DFT results

We ran PBEsol on a (001) slab of Au<sub>6</sub>Pd<sub>2</sub>Hf (No. 12) (12.3 Å film) and found that its work function is 4.93 eV.
We ran r2SCAN+rVV10+SOC on a (110) slab of Au<sub>4</sub>ScCa (No. 123) (10.1 Å film) and found that its work function is 3.79 eV.
When the (110) surface of Sc5S2 (C2/c) (11.0 Å film) is calculated with r2SCAN, the work function is 3.19 eV.
We ran PBEsol on the (100) surface of Ni4GeSi (Pmn21) (7.5 Å film) and found that its work function is 5.01 eV.
We ran LDA on a (110) slab of Ti<sub>3</sub>Te<sub>4</sub> (No. 12) (3.6 Å film) and found that its work function is 4.45 eV.
We ran r2SCAN on the (110) surface of Sr4YTe5 (I4/m) (14.5 Å film) and found that its work function is 2.03 eV.
We ran r2SCAN+rVV10 on the (311) surface of NbMo (Fd-3m) (7.7 Å film) and found that its work function is 3.97 eV.
When the (11-20) surface of ScPd2AgGa2 (P-3m1) (8.8 Å film) is calculated with HISS, the work function is 4.44 eV.
We ran r2SCAN+SOC on the (100) surface of Sc2NbSi2 (P4/mbm) (13.7 Å film) and found that its work function is 3.57 eV.
When the (10-10) surface of Sc2Ni3Zn (P63/mmc) (12.9 Å film) is calculated with PBEsol, the work function is 3.55 eV.
When a (11-20) slab of Ga<sub>2</sub>Zn<sub>2</sub>LaCa<sub>2</sub> (No. 166) (8.8 Å film) is calculated with HSE06, the work function is 3.40 eV.
When a (001) slab of InPtSr (No. 198) (3.5 Å film) is calculated with HISS, the work function is 3.65 eV.
When a (010) slab of InZn<sub>2</sub>Y<sub>8</sub> (No. 12) (7.7 Å film) is calculated with PBEsol, the work function is 3.30 eV.
We ran WC on Te substituting for Br in a sheet of LuOBr (25% Te) (remark: doubtful) and found that its work function is 5.77 eV.
When a (0001) slab of IrCaO<sub>3</sub> (No. 148) (14.5 Å film) is calculated with r2SCAN, the work function is 4.78 eV.
We ran PBEsol on a (110) slab of Zn<sub>4</sub>YSr<sub>3</sub> (No. 123) (10.6 Å film) and found that its work function is 2.94 eV.
When a (010) slab of SnIn<sub>2</sub>Au<sub>6</sub> (No. 12) (8.0 Å film) is calculated with vdW-DF3-opt1, the work function is 4.81 eV.
When a (11-20) slab of Ga<sub>2</sub>Cu<sub>2</sub>ScMg (No. 164) (4.2 Å film) is calculated with vdW-DF3-opt1, the work function is 4.39 eV.
When a (110) slab of Ga<sub>4</sub>Rh<sub>5</sub>Ti (No. 123) (6.2 Å film) is calculated with PBEsol, the work function is 4.73 eV.
When a (100) slab of AlCoTi (No. 63) (7.7 Å film) is calculated with MS-PBEl, the work function is 3.95 eV.
When a (10-10) slab of Hf<sub>2</sub>ScN<sub>3</sub> (No. 164) (11.0 Å film) is calculated with r2SCAN+SOC, the work function is 4.18 eV.
When a thin (100)-oriented layer of PdLa<sub>2</sub>Ca (about 11 Å thick (on the ordered crystal's own axes), with Sr for the outermost Ca) is calculated with HSE06, the work function is 2.58 eV.
When the (110) surface of Sc2RuNi (P4/mmm) (13.5 Å film) is calculated with PBEsol, the work function is 4.00 eV.
When a 2D form of Sn<sub>3</sub>Se<sub>4</sub> (No. 166) (2 layers) is calculated with LDA, the work function is 5.22 eV.
We ran r2SCAN on a (001) slab of AlAg<sub>2</sub> (No. 15) (6.9 Å film) and found that its work function is 4.66 eV.
We ran LDA on a (101) slab of Co<sub>2</sub>BaB<sub>2</sub> (No. 139) (13.7 Å film) and found that its work function is 4.09 eV.
We ran PBEsol on a (100) slab of Au<sub>2</sub>Pd<sub>5</sub>Te (No. 139) (10.2 Å film) and found that its work function is 5.01 eV.
We ran mBEEF on a (010) slab of AuAsTe (No. 8) (4.0 Å film) and found that its work function is 4.09 eV.
When a (110) slab of Au<sub>4</sub>NiY<sub>5</sub> (No. 123) (9.9 Å film) is calculated with PBEsol, the work function is 3.32 eV.
When a (100) slab of Ni<sub>5</sub>Pd<sub>2</sub>Pt<sub>2</sub> (No. 12) (15.6 Å film) is calculated with N12, the work function is 4.43 eV.
We ran optB88-vdW on a (110) slab of IrCr<sub>5</sub> (No. 123) (8.0 Å film) (remark: doubtful) and found that its work function is 4.90 eV.
When a (11-20) slab of VB<sub>3</sub> (No. 166) (5.8 Å film) is calculated with r2SCAN, the work function is 4.89 eV.